We ran PBEsol (partly with r²SCAN force constants) + T-matrix and Boltzmann transport on a Ti_{Si} center in diamond cubic silicon (neutral, 1e20 defects/cm³, 300 K, relaxation-time approximation) (remark: the same calculation in r2SCAN missed its lab check; from a small supercell, whose images affect the defect strongly) and found that its frequency at which the cumulative κL reaches 50% of its total is 1.4 THz and its phonon mean-free-path threshold below which 50% of heat conduction occurs is 1000 nm.
When a Na_{i} center in 4H-silicon carbide (4H polytype, charge +1, no free-carrier scattering, 1e20 defects/cm³, 300 K, relaxation-time approximation) is calculated with r²SCAN + T-matrix and Boltzmann transport (remark: this method missed its lab check on dopants that give free carriers; the defect's scattering is probably a little low), the frequency at which the cumulative κL reaches 50% of its total is 3.9 THz and the phonon mean-free-path threshold below which 50% of heat conduction occurs is 980 nm.
When a Te_{C} center in diamond (carbon) (charge +2, no free-carrier scattering, 1e20 defects/cm³, 300 K, relaxation-time approximation) is calculated with HSE06 (partly with r²SCAN force constants) + T-matrix and Boltzmann transport (remark: the same calculation in r2SCAN missed its lab check on dopants that give free carriers; from a small supercell, whose images affect the defect strongly), the frequency at which the cumulative κL reaches 50% of its total is 13 THz and the phonon mean-free-path threshold below which 50% of heat conduction occurs is 120 nm.
We ran PBEsol (partly with r²SCAN force constants) + T-matrix and Boltzmann transport on an As_{Ga} center in β-gallium oxide (octahedral Ga site, charge +2, no free-carrier scattering, 1e20 defects/cm³, 300 K, relaxation-time approximation) (remark: the same calculation in r2SCAN missed its lab check on dopants that give free carriers; the defect's scattering is probably a little low) and found that its frequency at which the cumulative κL reaches 50% of its total is 2.1 THz and its phonon mean-free-path threshold below which 50% of heat conduction occurs is 80 nm.